Calculated properties

Calculations on Cs1 Pa1 S3 (#194) with HSE06 yield a calculated minimum direct energy gap of 2.07 eV and a calculated fundamental gap including spin–orbit effects of 2.02 eV.

Calculations on F6 Na1 Rh1 Tl2 (#225) with PBE yield a volumetric mass density of 6.61 g/cm³, a signed distance to the hull of all other phases (positive above) of -81 meV/atom and a cohesive energy of 3.73 eV atom⁻¹. Measurements on it find a density of 7 g/cm³ (elpasolite, powder).

With HSE06 with spin-orbit coupling, we obtain for Bi1 Na1 Se2 (#166) a minimum direct gap minus fundamental gap from HSE06 with spin-orbit coupling of 0.07 eV and an E_g(HSE06) − E_g(HSE06+SOC) of 0.63 eV.

With r2SCAN, we obtain for As4 Fe1 La2 (#4) a volumetric mass density of 6.29 g/cm³, a signed distance to the hull of all other phases (positive above) of 112 meV/atom, a cohesive energy of 4.43 eV atom⁻¹ and a density of states at the Fermi energy of 0.42 per eV per atom.

With r2SCAN+U, we obtain for Mn2 O8 Te3 (#15) a volumetric mass density of 4.99 g/cm³ and a signed distance to the hull of all other phases (positive above) of -18 meV/atom.

Calculations on Ac1 Li1 O4 Si1 (#60) with HSE06 yield an average volume per atom of 12.4 Å3/atom.

With r2SCAN, we obtain for Ba1 Fe4 O8 Sr1 (#162) a highest magnetic moment on any atom of 3.47 μB, a μ_0M of 0.00 T and a ferromagnetic stabilization energy relative to the lowest competing magnetic order of -460 meV per magnetic atom.

With PBE, we obtain for MnPdSi (P-62m) a formation enthalpy of -0.42 eV atom⁻¹.

Calculations on CsInI2 (Amm2) with r2SCAN+rVV10 yield a volumetric mass density of 4.94 g/cm³, a signed distance to the hull of all other phases (positive above) of 46 meV/atom and a cohesive energy of 2.70 eV atom⁻¹.

With r2SCAN, we obtain for F6 Pb2 Sn1 (#15) a formation enthalpy of -2.44 eV atom⁻¹.

Calculations on As8 Fe10 Mn3 Sc3 (#99) with r2SCAN yield a volumetric mass density of 6.70 g/cm³, a signed distance to the hull of all other phases (positive above) of 104 meV/atom, a cohesive energy of 4.24 eV atom⁻¹ and a density of states at the Fermi energy of 0.49 per eV per atom.

With r2SCAN+U, we obtain for CrNbF6 (P4/mmm) a highest magnetic moment on any atom of 2.67 μB, a μ_0M of 0.14 T, an abs(P(E_F)) of 26 % and a ferromagnetic stabilization energy relative to the lowest competing magnetic order of -20 meV per magnetic atom.

With r2SCAN+U, we obtain for Cs1 F7 Hf1 Mn1 (#38) a volumetric mass density of 5.24 g/cm³ and a signed distance to the hull of all other phases (positive above) of 39 meV/atom.

With r2SCAN, we obtain for Al4 Cs2 O7 (#12) a net magnetization of 0.00 μB/atom.

With r2SCAN, we obtain for Heusler Pd₂MnIn a formation enthalpy of -0.56 eV atom⁻¹.

Calculations on B1 Ge3 Mn5 (#193) with r2SCAN yield a net magnetization of 1.47 μB/atom.